{"formula": "InGaZnO4 (amorphous, quench rate = 3 K/ps)", "case": "Zn atom (bonded to 5 O; 2.26 Å from the defect) at an O vacancy holding one H (charge -1; as H on metal; the missing O was bonded to 1 In, 1 Ga and 2 Zn; nearest metals Ga at 1.2 Å, Ga at 1.7 Å, Ga at 2.8 Å, Zn at 3.0 Å and In at 3.3 Å)", "xc": "LAK on r2SCAN geometries", "remark": "such values missed their lab check; a learned potential made the glass; it may ionize in a larger cell; metals trap two of the electrons, and in HSE06 such forms are almost never as stable as charge +1; the sign means little, as η is near 1", "⁶⁷Zn quadrupolar coupling constant C_Q [MHz]": -18.7}